Ni3Pd3In2Sn4 (Imm2)
functional: HISS
density of states N(E) averaged over approximately E_F ± 0.4 eV: 0.222 states/eV per atom
enthalpy of mixing ΔH_mix from the P6/mmm end members Ni3InSn2 and Pd3InSn2: 29.98 meV per atom

orthorhombic Ge3Si2C3 (Fmm2)
functional: HSE06
remark: without LO-TO splitting
highest Γ-point phonon frequency: 744 cm⁻¹

HgZn4S5 (I-4)
functional: PBEsol
m_e*: 0.14 m0

Pb2NH (P-3m1)
functional: PET-MAD-S 1.6 (machine-learned potential)
remark: without LO-TO splitting
highest Γ-point phonon frequency: 542 cm⁻¹